AuNiCa [Imma]; r2SCAN meta-GGA; density of states at the Fermi level with spin-orbit coupling 0.38 per eV per atom
SnAu₂MgLi₄ [P4̄m2]; r2SCAN meta-GGA; density of states at the Fermi level with spin-orbit coupling 0.28 per eV per atom
Tl₈Br₃Cl₄ [C2/m]; r2SCAN+rVV10; density of states at the Fermi level with spin-orbit coupling 0.20 per eV per atom
PtNi₆Co₃ [P2₁/m]; r2SCAN meta-GGA; density of states at the Fermi level with spin-orbit coupling 1.04 per eV per atom; cohesive energy including spin-orbit coupling 4.64 eV per atom